DFT results

According to DFT-HSE06, Ag_Si in 4H-carborundum in P63mc, no. 186 (4H polytype, charge -1, spin 1, on the hexagonal site of Si, about C3v symmetry, nucleus: C with 3 Si at 1.80 to 1.81 Å and 1 Ag at 2.13 Å, 3.53 Å from the atom with the most spin) has an isotropic ¹³C hyperfine coupling a of -3.77 MHz, an axial ¹³C hyperfine coupling b (A∥ = a + 2b) of -0.75 MHz, a net spin on the atom (in its Voronoi cell) of 0.021 electrons, a net s spin on the atom (in its PAW sphere) of -0.001 electrons and a net p spin on the atom (in its PAW sphere) of 0.008 electrons.

At the DFT-HSE06 level, Li on C's site in C in Fd-3m (charge -1, spin 1, about Cs symmetry, nucleus: C with 4 C at 1.53 to 1.55 Å, 2.38 Å from the atom with the most spin, mean of 2 alike) shows an isotropic ¹³C hyperfine coupling a of 13.4 MHz, an axial ¹³C hyperfine coupling b (A∥ = a + 2b) of 2.31 MHz, a net spin on the atom (in its Voronoi cell) of 0.033 electrons, a net s spin on the atom (in its PAW sphere) of 0.004 electrons and a net p spin on the atom (in its PAW sphere) of 0.022 electrons.